Simulation summary

DFT-r2SCAN run on W2BC2 (space group Imm2) finished: density of states within about 0.4 eV of the Fermi level = 0.409 states/eV per atom